We ran DD-RSH-CAM on S at the Ge position in zinc blende Ge0.5Si0.5 (remark: further charges may be stable) and found that its transition level above valence band (+2/+1) is 0.25 eV, its transition level below conduction band (+2/+1) is 0.76 eV, its transition level above valence band (+1/0) is 0.64 eV and its transition level below conduction band (+1/0) is 0.37 eV.
We ran HSE06 on a Te self-interstitial in ordered BeTe0.6Se0.4 in I-4m2, #119 and found that its transition level above valence band (0/-2) is 2.31 eV and its transition level below conduction band (0/-2) is 0.34 eV.
When antisite Cu on the Hf sublattice in Cu2HfSe3 (copper hafnium selenide) in C2/m, #12 is calculated with DD-RSH-CAM, the transition level above valence band (-1/-2) is 0.62 eV, the transition level below conduction band (-1/-2) is 0.85 eV, the transition level above valence band (-2/-3) is 1.39 eV and the transition level below conduction band (-2/-3) is 0.07 eV.
When antisite Sn on the Nb sublattice in foordite (tin niobate) is calculated with r2SCAN with HSE06 band edges (remark: further charges may be stable), the transition level above valence band (0/-1) is 0.41 eV and the transition level below conduction band (0/-1) is 2.10 eV.
We ran r2SCAN with HSE06 band edges on Nb at the Zr position in Sr6ZrO8 (strontium zirconium oxide) in Fm-3m, #225 (remark: further charges may be stable) and found that its transition level above valence band (+1/0) is 4.61 eV, its transition level below conduction band (+1/0) is 0.69 eV, its transition level above valence band (0/-1) is 5.06 eV and its transition level below conduction band (0/-1) is 0.24 eV.
When Sm at the Hf position in 1T-hafnium diselenide in P-3m1, #164 is calculated with HSE06 (remark: 4f levels left out), the transition level above valence band (0/-1) is 0.01 eV and the transition level below conduction band (0/-1) is 1.17 eV.
We ran HSE06 on C at the As position paired with Be at the B position in cubic boron arsenide and found that its transition level above valence band (0/-1) is 0.13 eV and its transition level below conduction band (0/-1) is 1.70 eV.
We ran r2SCAN with HSE06 band edges on Nb at the W position in W2BaTeO9 in P21, #4 (at (0.28, 0.52, 0.26), Wyckoff 2a) and found that its transition level above valence band (0/-1) is 1.20 eV and its transition level below conduction band (0/-1) is 3.41 eV.
We ran HSE06 on Sb vacancy in AlSnSbO6 in P-31c and found that its transition level above valence band (+2/+1) is 1.15 eV.
We ran DD-RSH-CAM on a Sb vacancy in MgSrSbF in P4/nmm, #129 and found that its transition level above valence band (+2/+1) is 0.38 eV, its transition level below conduction band (+2/+1) is 1.60 eV, its transition level above valence band (+1/0) is 1.71 eV and its transition level below conduction band (+1/0) is 0.27 eV.
When Tb at the Ag position in HfAgKTe2Se in P21/m, #11 is calculated with DD-RSH-CAM (remark: further charges may be stable; 4f levels left out), the transition level above valence band (+2/+1) is 0.41 eV and the transition level below conduction band (+2/+1) is 0.39 eV.
We ran DD-RSH-CAM on N at the S position in In2AgAsS2 in I-4m2, #119 (remark: further charges may be stable) and found that its transition level above valence band (0/-1) is 0.61 eV and its transition level below conduction band (0/-1) is 0.38 eV.
We ran r2SCAN with HSE06 band edges on interstitial Cu in Sb2(SO4)3 in P21/c and found that its transition level above valence band (+3/+2) is 0.49 eV.
We ran HSE06 on an Al vacancy in lanthanum aluminate in Cmcm, #63 (4c (0, 0.41, 0.25)) and found that its transition level above valence band (+2/+1) is 1.33 eV.
We ran r2SCAN with HSE06 band edges on a Si self-interstitial in chalcopyrite-type zinc silicon phosphide and found that its transition level above valence band (+4/+3) is 0.13 eV, its transition level below conduction band (+4/+3) is 1.85 eV, its transition level above valence band (+3/+2) is 0.27 eV and its transition level below conduction band (+3/+2) is 1.72 eV.
We ran HSE06 on O on As's site in Ga2SbAs in I-42d and found that its transition level above valence band (+1/-1) is 0.42 eV and its transition level below conduction band (+1/-1) is 0.64 eV.
When Li at the Mg position in calcium magnesium tungstate in P21/c, #14 is calculated with r2SCAN with HSE06 band edges, the transition level above valence band (+3/0) is 1.05 eV.
We ran HSE06 on Co at the Ti position in amorphous O66.67Ti33.33 (site average) (remark: this method failed its lab check; a learned potential made the glass) and found that its transition level above valence band (-1/-2) is 2.22 eV and its transition level below conduction band (-1/-2) is 2.02 eV.
We ran DD-RSH-CAM on Cl at the S position in skutterudite Ge3Ir2S3 (frac. coords [0.03, 0.19, 0.83], Wyckoff symbol 18f) and found that its transition level above valence band (+1/0) is 0.97 eV, its transition level below conduction band (+1/0) is 0.46 eV, its transition level above valence band (0/-1) is 1.07 eV and its transition level below conduction band (0/-1) is 0.36 eV.
We ran r2SCAN with HSE06 band edges on Nb at the Hf position in Ca2Hf7O16 (calcium hafnium oxide) in R-3, #148 (at (0, 0, 0), Wyckoff 3a) (remark: further charges may be stable) and found that its transition level above valence band (+1/0) is 4.25 eV, its transition level below conduction band (+1/0) is 1.72 eV, its transition level above valence band (0/-3) is 4.91 eV and its transition level below conduction band (0/-3) is 1.07 eV.
We ran HSE06 on F at the Se position in lanthanum diselenide in P21/c, #14 (4e Wyckoff site, (x, y, z) = (0.5, 0.68, 0.38)) and found that its transition level above valence band (+1/-1) is 0.21 eV and its transition level below conduction band (+1/-1) is 0.47 eV.
When S at the F position in perovskite potassium magnesium fluoride in Pm-3m, #221 is calculated with r2SCAN with HSE06 band edges (remark: further charges may be stable), the transition level above valence band (+3/+2) is 1.55 eV.
We ran DD-RSH-CAM on F at the O position in α-vanadium pentoxide (4e Wyckoff site, (x, y, z) = (0.25, 0.1, 0.49)) (remark: further charges may be stable) and found that its transition level above valence band (+1/0) is 2.48 eV and its transition level below conduction band (+1/0) is 2.00 eV.
When F at the O position in indium gallium zinc oxide in R3m, #160 (at (0, 0, 0.36), Wyckoff 3a) is calculated with r2SCAN with HSE06 band edges (remark: further charges may be stable), the transition level above valence band (+1/0) is 2.98 eV.